Computed values

With PET-OMat-S (machine-learned potential), we obtain for monoclinic Ru7Nb2 (space group C2/m) an E_form of 0.05 eV atom⁻¹.
With PBEsol, we obtain for tetragonal FeWTa2 (space group P4/mmm) (spins alternating (100) planes) a D_calc of 16.36 g/cm3 and a mean distance to the closest neighbouring atom of 2.691 Å.